{"compound": "gaseous IrH(SiHCl2)(EtCp)(CO)", "method": "ωB97X-D3(BJ)", "dipole moment [D]": 5.07}
{"compound": "gaseous Ru(MeCp)I", "method": "ωB97X-D3(BJ)", "dipole moment [D]": 4.77}
{"compound": "gaseous Mo(NH2NH)(OH)Cl3", "method": "ωB97X-D3(BJ)", "dipole moment [D]": 6.84}
{"compound": "gaseous Ti(C12H28N2Si2)2 (C12H28N2Si2 has SMILES C[Si](C)(C)[N-]C1CCCCC1[N-][Si](C)(C)C)", "system": "from the crystal with space group P31, 3 formula units per primitive cell, hypothetical packing copied from the Zr analogue", "method": "rev-vdW-DF2", "dipole moment [D]": 0.00, "mean bond length ⟨d(Ti–N)⟩ [Å]": 1.930}
{"compound": "gaseous Pt(OH)(acac)", "system": "name: (acetylacetonato)(hydroxo)platinum", "method": "ωB97M-V without VV10//ωB97X-D3(BJ)", "dipole moment [D]": 4.99}
{"compound": "gaseous InC6H13O3, the monomer of In2(C4H7O3)2(Me)4 (C4H7O3 has SMILES COC(=O)C(C)[O-])", "system": "from the crystal with space group P21", "method": "rev-vdW-DF2", "dipole moment [D]": 3.48, "lowest harmonic vibrational frequency [cm⁻¹]": 22}
{"compound": "gaseous Ta(CH3O)3(NH2)2", "method": "ωB97X-D3(BJ)", "dipole moment [D]": 1.67}
{"compound": "gaseous Sn(Me-amd)2", "system": "name: bis(N,N'-dimethylacetamidinato)tin", "method": "ωB97M-V without VV10//ωB97X-D3(BJ)", "dipole moment [D]": 2.70}
{"compound": "gaseous Rh(EtCp)(cod)", "system": "cod: 1,5-cyclooctadiene", "method": "ωB97X-D3(BJ)", "dipole moment [D]": 0.41}
{"compound": "gaseous Nb(SiH3NC(CH3)3)(N(CH3)2)3(SiH3)", "method": "ωB97X-D3(BJ)", "dipole moment [D]": 3.96}
{"compound": "gaseous MoO(acac)2(OH)I", "system": "acac: acetylacetonate", "method": "ωB97X-D3(BJ)", "dipole moment [D]": 4.14}
{"compound": "gaseous Pt(CH3)2Cl2(CO)", "method": "ωB97X-D3(BJ)", "dipole moment [D]": 1.73}
{"compound": "gaseous SiH2ISiF2I", "method": "ωB97X-D3(BJ)", "dipole moment [D]": 1.44}
{"compound": "gaseous Ta(CH3O)2(CH3)Cl2", "method": "ωB97X-D3(BJ)", "dipole moment [D]": 1.56}
{"compound": "gaseous V(O)Et3", "system": "name: triethyloxovanadium", "method": "ωB97M-V without VV10//ωB97X-D3(BJ)", "dipole moment [D]": 2.67}
{"compound": "gaseous Cu(CH3NC(CH3)NCH2)", "method": "ωB97X-D3(BJ)", "dipole moment [D]": 2.70}
{"compound": "gaseous Sc(NHMe)3", "system": "name: tris(methylamido)scandium", "method": "ωB97M-V without VV10//ωB97X-D3(BJ)", "dipole moment [D]": 0.42}
{"compound": "gaseous Ga(thd)3", "system": "from the crystal with space group C2/c, 4 formula units per primitive cell, hypothetical packing copied from the Sc analogue, an ordered model of a disordered crystal", "method": "rev-vdW-DF2", "dipole moment [D]": 1.43, "mean bond length ⟨d(Ga–O)⟩ [Å]": 1.971}
{"compound": "gaseous Hf(OSiF(OSiH3)2)(MeCp)(CH3)2", "method": "ωB97X-D3(BJ)", "dipole moment [D]": 2.07}
{"compound": "gaseous RuH(OSi(NH2)3)(chd)(CO)2", "system": "chd: 1,3-cyclohexadiene", "method": "ωB97X-D3(BJ)", "dipole moment [D]": 3.93}
{"compound": "gaseous RuH(PhEt)(PH2)", "system": "PhEt: ethylbenzene", "method": "ωB97X-D3(BJ)", "dipole moment [D]": 3.18}
{"compound": "gaseous Ta(CH3CH2O)Br4", "method": "ωB97X-D3(BJ)", "dipole moment [D]": 4.48}
{"compound": "gaseous W(CH3)4F2", "method": "ωB97X-D3(BJ)", "dipole moment [D]": 2.05}
{"compound": "gaseous MoHBr4I", "method": "ωB97X-D3(BJ)", "remark": "a species has a lower, rearranged form", "dipole moment [D]": 2.44}
{"compound": "gaseous triplet RuH3(NH2)(PF3)3", "method": "ωB97X-D3(BJ)", "remark": "a species has a lower, rearranged form; a species is a high-lying triplet, not what would really form", "dipole moment [D]": 3.08}
{"compound": "gaseous MoH(NHSi(OSiH3)3)(cyclo[CH2CHCHCHCHCHCH])(CO)2", "method": "ωB97X-D3(BJ)", "remark": "a species has a lower, rearranged form", "dipole moment [D]": 5.41}
{"compound": "gaseous Re(C12H21N2)O3 (C12H21N2 has SMILES Cc1c(C(C)(C)C)n[n-]c1C(C)(C)C)", "system": "from the crystal with space group P21/c, 4 formula units per primitive cell", "method": "rev-vdW-DF2", "dipole moment [D]": 7.33, "mean bond length ⟨d(Re–O)⟩ [Å]": 1.732, "mean bond length ⟨d(Re–N)⟩ [Å]": 2.091}
{"compound": "gaseous GeCl2I2", "method": "ωB97X-D3(BJ)", "dipole moment [D]": 1.12}
{"compound": "gaseous Sc(OH)Br2", "method": "ωB97X-D3(BJ)", "dipole moment [D]": 3.24}
{"compound": "gaseous MoO2(SiHCl2)(acac)", "system": "acac: acetylacetonate", "method": "ωB97X-D3(BJ)", "remark": "a species has a lower, rearranged form", "dipole moment [D]": 7.55}
{"compound": "gaseous AsMe2(SiMe3)", "system": "name: dimethyl(trimethylsilyl)arsine", "method": "ωB97M-V without VV10//ωB97X-D3(BJ)", "dipole moment [D]": 1.17}
{"compound": "gaseous Cr(C11H11)2 (C11H11 has SMILES Cc1ccc(C)[c-]2cccc12)", "system": "from the crystal with space group Cc, 4 formula units per primitive cell", "method": "rev-vdW-DF2", "dipole moment [D]": 0.54, "mean bond length ⟨d(Cr–C)⟩ [Å]": 2.158}